First-principles data

crystal, space group, system, method, remark, result
"Al/Cu(110) (single adatom, 3% biaxial compression)", -, -, transition-state theory on PBEsol with r2SCAN+rVV10's prefactor, "not checked against measurements; the adatom is metastable, as it's lower once it enters or rearranges the surface; the prefactor is assumed, and may be tenfold off", "kex per path, adatom ↔ surface atom (T = 25 °C) 2.3e+10 s⁻¹; kex per path, adatom ↔ surface atom (T = 100 °C) 7.3e+10 s⁻¹; kex per path, adatom ↔ surface atom (T = 250 °C) 2.7e+11 s⁻¹"
"Si(111), with one H on each top Si atom", -, "etch step (*Si)3SiH + Br(g) → (*Si)3Si• + HBr(g) (Br• taking H), 1.15 nm² cell", r2SCAN+rVV10, not checked against measurements; the product is barely a minimum, energy required to desorb the volatile reaction product 0.30 eV
gas-phase dissociative ionization e⁻ + Fe(CO)3(NCMe) → Fe(CO)2(NCMe)⁺ (rearranged) + CO + 2 e⁻, -, NCMe: acetonitrile, B2GP-PLYP-D3(BJ)//ωB97X-D3(BJ), not checked against measurements; spin-contaminated, thermochemical threshold at 0 K 7.21 eV
amorphous In-Ga oxide (In:Ga = 1:2), -, "O atom (bonded to 1 In and 2 Ga; 2.72 Å from the defect) at an O vacancy holding one H (charge -1; as H on metal; the missing O was bonded to 1 In and 3 Ga; nearest metals Ga at 1.4 Å, Ga at 2.0 Å, Ga at 2.3 Å, In at 3.1 Å and Ga at 3.3 Å)", LAK on r2SCAN geometries, "such values missed their lab check; a learned potential made the glass; metals trap two of the electrons, and in HSE06 such forms are almost never as stable as charge +1", ¹⁷O quadrupolar coupling constant C_Q 4.40 MHz
baddeleyite-type HfO2, -, "carbon atom occupying an oxygen lattice site paired with an oxygen vacancy (C_O–V_O), on O bonded to 4 Hf at 2.20 Å on average and O bonded to 3 Hf at 2.08 Å on average, magnetization 1 μB per cell at charge +1 and 0 μB per cell at charge 0", HISS, "one charge is never the lowest (negative U); the host also self-traps holes; such barriers missed their lab check, and real ones can be far lower", Marcus barrier for hole capture in charge state 0 0.79 eV
monoclinic Ga2O3, -, "lithium atom occupying a gallium lattice site (Li_Ga), charge -1, spin 1/2, on the Ga site with 4 O at a mean 1.84 Å, about Cs symmetry, nucleus: O with 2 Ga at 1.78 to 1.84 Å and 1 Li at 1.83 Å, 2.94 Å from the atom with the most spin, mean of 2 alike", DD-PBE0 on HSE06 geometries, -, "isotropic ¹⁷O HFCC -3.01 MHz; axial component of the ¹⁷O hyperfine tensor, (A∥ − A_iso)/2 -3.09 MHz; ¹⁷O quadrupole coupling constant -5.83 MHz; Voronoi spin population of the atom 0.016 electrons"
CoSi2 (597), -, "fluorite structure, unreconstructed, stoichiometric, vicinal to (111), terraces terminated by a complete Si-Co-Si trilayer, second most stable edge termination in PBEsol at mid-range chemical potentials, lowest-coordinated atom 5-fold Si", r2SCAN+rVV10 on rescaled PBEsol geometries, not checked against measurements, specific surface energy 2.24 J/m2
the reaction SiH3CH3* → CH3* + SiH3* on Ru/Si-terminated CsCl-type RuSi(110) precovered with 6.2 CO per nm², -, 0.97 nm² cell, harmonic transition-state theory on r2SCAN+rVV10//rev-vdW-DF2, the same calculation in rev-vdW-DF2 missed its lab check on clean surfaces' barriers; it may split as it lands; the surface itself rearranges, log10 of the forward rate constant in s⁻¹ at 200 °C -3.9; log10 of the forward rate constant in s⁻¹ at 300 °C -1.0; log10 of the forward rate constant in s⁻¹ at 400 °C 0.9
prereaction complex for gas-phase formation of MoO(OOH)Cl2 and HCl from MoOCl3 and H2O2 by protonolysis, -, total electron spin 1/2, ωB97X-D3(BJ), -, H–Cl distance (bond formed in the reaction) 2.18 Å; Mayer bond order of the H–Cl bond formed in the reaction 0.10
Ge, "Fd-3m, no. 227", "ordered alloy with Zn substituting for 1 of 16 Ge atoms, neutral Ge15Zn supercell, space group F-43m, (111)[11-2] shear, all other stress components relaxed", RPBE, -, τ_true(γ = 1.4%) 0.35 GPa; τ_true(γ = 3.5%) 0.85 GPa; τ_true(γ = 7%) 1.67 GPa; τ_true(γ = 10.5%) 2.47 GPa; τ_true(γ = 14%) 3.12 GPa; τ_true(γ = 17.5%) 3.68 GPa
SnO2 (bulk), P42/mnm, etch reaction SnO2(s) + 4 iPrOH(g) → Sn(OiPr)4(g) + 2 H2O(g), rev-vdW-DF2//r2SCAN+rVV10, only r2SCAN+rVV10 has a lab check's verdict, total reaction energy per atom removed 1.48 eV
InP, -, "iron atom occupying an indium lattice site paired with an indium vacancy (Fe_In–V_In), in the lowest-energy configuration along its migration path", HSE, a rival form or path lies close; the same calculation in r2SCAN missed its lab check, "relaxation volume ΔV_rel of the -3 charge state, Fermi energy at the valence band edge -25.3 Å^3; V_rel (q = -3, EF = CBM) -67.9 Å^3"